Formula  System  Functional  Remark  HfF4 desorption angle, measured from the normal as it comes clear [°]  in-plane centre-of-mass kinetic energy of the HfF4 group as it comes free [eV]  Kinetic part of the HfF4 rovibrational energy at escape [eV]  Instantaneous kinetic energy of the substrate atoms as the HfF4 breaks clear [eV]  Greatest atomic displacement in the substrate at the instant the recoiling HfF4 escapes [Å]
fluorinated monoclinic HfO2(001) with 7.6 bridging F per nm², then modified by replacing O with 2 F at 5.7 per nm²  recoil ejection of HfF from the surface, kick along the outward normal to the group HfF as a whole, which has 2 Hf-O and 5 Hf-F bonds to the surface and whose Hf lies 1.61 Å below the highest atom, 1.06 nm² cell at 0 K, one trajectory after a recoil of 7.658 eV  r2SCAN molecular dynamics  may be off, as the trajectory didn't conserve energy well  13  0.04  0.90  1.48  1.75